DFT results

## In5 Mg1 Ni1 (space group P4/mmm), neutral V_Mg, 28-atom cell, chemical potentials of the pure elements
LDA results
remark: doubtful: it includes the strain energy of another functional's geometry
E_f: 0.3 eV